DFT results

LAK on r2SCAN geometries run on amorphous InGaZnO4 cooled from the melt at 3 K/ps, nearest metal to an H on metal at an O vacancy holding two H (charge 0) (remark: such values missed their lab check; a learned potential made the glass; some sites include a lasting rearrangement of the glass) finished: gallium-71 quadrupolar coupling magnitude C_Q averaged across 5 sites where the atom is gallium = 20.5 MHz, min abs(C_Q) of ⁷¹Ga for 5 sites with Ga as that atom = 12.1 MHz, absolute ⁷¹Ga C_Q (highest of 5 sites where that metal is Ga) = 32.5 MHz, 1σ spread in the absolute ⁷¹Ga quadrupole coupling constant C_Q across 5 sites where the atom is Ga = 8.3 MHz
r²SCAN run on amorphous InGaO_x (In/Ga = 1/2), nearest metal to an H on metal at interstitial H (charge -1) (remark: such values missed their lab check; a learned potential made the glass; some sites include a lasting rearrangement of the glass; most sites probably have a lower form) finished: gallium-71 quadrupolar coupling magnitude C_Q averaged across 4 sites where the atom is gallium = 20.3 MHz, min abs(C_Q) of ⁷¹Ga for 4 sites with Ga as that atom = 10.1 MHz, absolute ⁷¹Ga C_Q (highest of 4 sites where that metal is Ga) = 29.7 MHz, 1σ spread in the absolute ⁷¹Ga quadrupole coupling constant C_Q across 4 sites where the atom is Ga = 8.8 MHz
r²SCAN run on amorphous InGaO_x (In/Ga = 1/1), nearest metal to an H on metal at an O vacancy holding two H (charge +2) (remark: such values missed their lab check; a learned potential made the glass; some sites aren't minima in HSE06) finished: gallium-71 quadrupolar coupling magnitude C_Q averaged across 4 sites where the atom is gallium = 19.5 MHz, min abs(C_Q) of ⁷¹Ga for 4 sites with Ga as that atom = 14.0 MHz, absolute ⁷¹Ga C_Q (highest of 4 sites where that metal is Ga) = 24.4 MHz, 1σ spread in the absolute ⁷¹Ga quadrupole coupling constant C_Q across 4 sites where the atom is Ga = 5.6 MHz